DFT results

Ca4Au5Ge2 (space group P2/m) by r2SCAN => permittivity at 633 nm (ε1) -9.2, permittivity at 633 nm (ε2) 13
Ca2InSn5 (space group Pbam) by r2SCAN => permittivity at 633 nm (ε1) -29, permittivity at 633 nm (ε2) 21
YMg5Ag (space group Cmcm) by r2SCAN => permittivity at 633 nm (ε1) -16, permittivity at 633 nm (ε2) 18
Sr4CuAg3 (space group Pmm2) by r2SCAN => permittivity at 633 nm (ε1) -9.2, permittivity at 633 nm (ε2) 11
CaScAg6 (space group C2/m) by r2SCAN => permittivity at 633 nm (ε1) -5.4, permittivity at 633 nm (ε2) 11
Y2ZrAl (space group Imm2) by r2SCAN => permittivity at 633 nm (ε1) 1.7, permittivity at 633 nm (ε2) 21
ScHf2Zn (space group I4/mmm) by r2SCAN => permittivity at 633 nm (ε1) 0.12, permittivity at 633 nm (ε2) 17
ZnGa2Al9 (space group P4/mmm) by r2SCAN => permittivity at 633 nm (ε1) -60, permittivity at 633 nm (ε2) 36
Ba2Au2P (space group C2/m) by r²SCAN+rVV10 => permittivity at 633 nm (ε1) 6.1, permittivity at 633 nm (ε2) 12
cubic Laves phase LaRh2 by r2SCAN => permittivity at 633 nm (ε1) -11, permittivity at 633 nm (ε2) 25
LiPaAsO (space group P4/nmm) by r2SCAN => permittivity at 633 nm (ε1) 8.9, permittivity at 633 nm (ε2) 4.8
Sc4Co3Au (space group P4/mmm) by r2SCAN => permittivity at 633 nm (ε1) 4.8, permittivity at 633 nm (ε2) 13
BaCrS2 (space group P4/nmm) by r2SCAN => permittivity at 633 nm (ε1) 5.0, permittivity at 633 nm (ε2) 1.4
LaAlSi (space group I-4m2) by r2SCAN => permittivity at 633 nm (ε1) -0.19, permittivity at 633 nm (ε2) 16
Y3Mg3RhAl2 (space group P-62m) by r2SCAN => permittivity at 633 nm (ε1) -7.2, permittivity at 633 nm (ε2) 22
NiRhPtSn (space group F-43m) by r2SCAN => permittivity at 633 nm (ε1) 6.5, permittivity at 633 nm (ε2) 17
Ba2PdAg (space group Fm-3m) by r2SCAN => permittivity at 633 nm (ε1) 6.3, permittivity at 633 nm (ε2) 18
Zr3NiPt2Zn2Al (space group Amm2) by r2SCAN => permittivity at 633 nm (ε1) -1.3, permittivity at 633 nm (ε2) 29
In3Ga2Sn2 (space group C2/m) by r2SCAN => permittivity at 633 nm (ε1) -38, permittivity at 633 nm (ε2) 29
Ca2YAgAu2In3 (space group Amm2) by r2SCAN => permittivity at 633 nm (ε1) -9.8, permittivity at 633 nm (ε2) 19
BaNiCuGe (space group R3m) by r2SCAN => permittivity at 633 nm (ε1) -2.4, permittivity at 633 nm (ε2) 11
Nb14RhZn (space group Cmmm) by r2SCAN => permittivity at 633 nm (ε1) -10, permittivity at 633 nm (ε2) 26
BaLaPd2Ga2 (space group P-3m1) by r2SCAN => permittivity at 633 nm (ε1) -8.7, permittivity at 633 nm (ε2) 8.9
Ca3Pd4 (space group R-3) by r2SCAN => permittivity at 633 nm (ε1) -4.4, permittivity at 633 nm (ε2) 8.8